First-principles data

Compound  Symmetry  System  Theory  Result
rhombohedral AsHg2I  R3m  -  SevenNet-0 (machine-learned potential)  volume 36 Å³/atom
tetragonal thallium telluride Tl2Te5  I4/m  -  RPBE  volume 44 Å³/atom
cubic lanthanum carbide LaC6  Pm-3m  -  DFT (r2SCAN)  energy of formation 1.9 eV/atom
monoclinic ordered Hf0.5Ti0.5Si  P21/m  -  DFT-PBEsol  volume 16 Å³/atom
Co2FeTl  Fm-3m  -  SevenNet-l3i5 (machine-learned potential)  volume 14 Å³/atom
SeTeV  -  2D sheet, keeping the NbTeSe lattice  DFT-PBE  density of states within about 0.2 eV of the Fermi level 0.226 states/eV per atom; spin polarisation near the Fermi level 82.26 %; largest spin moment on one atom 1.393 μB
Ni4Si3Ge  Pm  -  DFT-PBE  volume 13 Å³/atom
orthorhombic AsPRb2V  Immm  under 4.5 GPa pressure  DFT-PBEsol  density of states at the Fermi level 0.381 states/eV per atom; spin polarisation near the Fermi level 34.26 %; largest spin moment on one atom 1.712 μB